Computed values

PBE0-D3(BJ) gives the gas-phase reaction NbCl5 + NH3 → NbCl4(NH2) + HCl (remark: not checked against measurements; the barrier from the reactants' complex may be much higher) a H$_{TS}$ − ΣH(separated reactants) at 298 K, one step of 26.5 kJ/mol and an entropy of the transition state relative to the separated reactants at 298 K and 1 bar, single step of -144 J/(mol K). r²SCAN+rVV10 gives the reaction O-H* + Ru(tmm)(CO)3 → O-Ru(CO)3(tmm·H)* (Ru(tmm)(CO)3 = tricarbonyl(trimethylenemethane)ruthenium) at a full inhibitor layer of benzotriazole (bound by benzotriazole + OH* → C6H4N3* + H2O; 2.1 per nm²) on amorphous SiO2 with 4.1 OH per nm² (1.45 nm² cell) (remark: one patch of a glass that a learned potential made; the slab has a lower form) an atoms-in-molecules (AIM) charge of the reacting O atom at the transition state of -1.50 e, an atoms-in-molecules (AIM) charge of the reacting H atom at the transition state of 0.27 e, an atoms-in-molecules (AIM) charge of the reacting Ru atom at the transition state of 0.98 e and an atoms-in-molecules (AIM) charge of the reacting C atom at the transition state of -0.19 e. DD-RSH-CAM predicts that aluminum-site sodium (NaAl) in zinc blende AlP (F-43m) has a distance between Na and its nearest neighbor P in the -1 charge state of 2.57 angstrom and a Na dopant offset from the lattice site at q = -1 of 0.24 angstrom. r²SCAN+rVV10 gives adsorbed Al cluster of size n = 6 on W(110) (most favorable stacked or standing-up configuration) a r$_{min}$(Al-Al) within the cluster of 2.53 angstrom, a closest contact with a surface W atom of 2.52 angstrom, a net spin magnetization of the cluster by Hirshfeld partitioning of 0.0 Bohr magnetons and an adhesion energy from a single-point free-cluster reference at the supported geometry (positive if bound) of 15.32 eV. r²SCAN ΔSCF on r²SCAN+rVV10 geometries gives a surface Ge atom (bonded to H and 2 Si, and to F of the adsorbate; level with the adsorbate-free surface's top heavy atom) beside reacted XeF2 (split into Xe (with no bond to the surface), F (on Si) and F (on Ge)) on (2×1)-reconstructed Si$_{0.5}$Ge$_{0.5}$(100) with each dimer atom capped by a single H (coverage = 0.82/nm2) (remark: its lab check passed, but had no case like this; one random arrangement of the alloy; a 3p hole stands in for the 3d one; other products may be lower) a BE(Ge 3d5/2) relative to E$_{vac}$ of the surface prior to adsorption (single-line experimental calibration) of 34.67 eV, a ΔBE(Ge 3d5/2) vs. the substrate peak of 1.04 eV, an initial-state contribution to the Ge 3d5/2 core-level shift relative to the substrate peak of 0.47 eV and a ΔBE_final(Ge 3d5/2) vs. substrate peak of 0.57 eV. ωB97X-D3(BJ) predicts that gaseous Au(CO)⁺ (singlet, cation of: carbonylgold) has a zero-point energy correction of 0.207 eV. LC-ωPBE-D3(BJ)/SMD//B3LYP-D4 gives the aqueous cleavage of the Si-O bond of Si(CH(CH3)2)(OH)2-OSiH3 (a cluster model of a low-k film or a silane's monolayer) by F⁻ (extra explicit waters: 3, etchant: 1 M, mechanism: associative) (remark: this method missed its lab check) a ΔG of the reactant complex vs. separated reactants (25 °C) of 25.3 kJ/mol, a Gibbs free energy of the first transition state (Si-F bond formation) relative to the separated reactants at 25 °C of 61.5 kJ/mol, a Gibbs energy of the addition intermediate at 25 °C measured from the isolated reactants of 61.0 kJ/mol, a ΔG(isolated reactants → transition state 2) for cleavage of the Si–O bond at 25 °C of 82.8 kJ/mol and a relative Gibbs energy of the post-reaction complex (25 °C, separated reactants as zero) of 46.6 kJ/mol. r²SCAN + transition-state theory with a kT/h prefactor gives an O vacancy near the interface of SiO2 on Si(001) (model 2) (1.4 Å into the Si from interface 1, total charge 0, reaction: Si-Si + NH3 → Si-NH2 + H-Si) (remark: one path at one site in one model; the bonds that change differ from those named; may include a change elsewhere in the stack; not checked against measurements) a log10(k$_f$/s⁻¹) with zero-point energy correction at 125 °C of 0.5, a log10(k$_f$/s⁻¹) with zero-point energy correction at 400 °C of 5.8, a log10 of the reverse-reaction rate per second with zero-point vibrational energy correction, 125 °C of 3.2 and a log10 of the reverse-reaction rate per second with zero-point vibrational energy correction, 400 °C of 7.4. optB88-vdW//rev-vdW-DF2 predicts that the elementary step HCOOH* + Cl* → HCOO* + HCl* on Mo(321) (remark: the same calculation in rev-vdW-DF2 missed its lab check) has an activation barrier with respect to the separately adsorbed reactants of 1.47 eV. r²SCAN+rVV10 gives the reaction Si-O + NH3 → Si-NH2 + H-O of one molecule with one Si-O bond in amorphous organosilicate dielectric (SiCOH) containing one -CH3 group per silicon atom (simulated as Si$_{22}$C$_{22}$O$_{33}$H$_{66}$) (one representative site, d(Si–O) = 1.62 Å, ∠Si–O–Si = 150°, attacked Si bound to 3 O + 1 C, leaving O to 2 Si) (remark: not checked against measurements; the glass is a bond-switching model) an initial-state energy (molecule next to the bond) referenced to the free gas and the bare glass of -0.22 eV. LC-ωPBE-D3(BJ)/SMD//B3LYP-D4 gives Ge-Si bond breaking by HF$_2$⁻(aq) in SiGe modeled as a GeH(SiH$_3$)F-SiH$_3$ cluster (associative alternative to the lowest reaction path identified, at 1 M etchant with 3 more explicit waters) (remark: this method missed its lab check; ωB97M-V's barriers for Ge and SiGe are far above those from measured etch rates) an overall free-energy barrier ΔG‡ (25 °C, largest climb from the reactants or any earlier minimum) of 160.9 kJ/mol. CCSD(T)//ωB97X-D3(BJ) gives the gas-phase dissociative ionization e⁻ + InCl(NEtMe) → InCl + NEtMe⁺ (rearranged) + 2 e⁻ (remark: not checked against measurements) a thermodynamic threshold (T = 0 K) of 5.72 eV.